DFT results

Pm-3m VTc(110) on P63/mmc AgAlO2(10-10) by r2SCAN+rVV10 => shortest distance across 1.99 Å, interface dipole 0.865 eV
D03 Fe3Si(110) contact on hexagonal Si3N4(10-10) by r2SCAN+rVV10 with HSE06 band edges (remark: this method failed a lab check: a barrier's change between two metals on one substrate) => electron barrier 3.81 eV, hole barrier 1.98 eV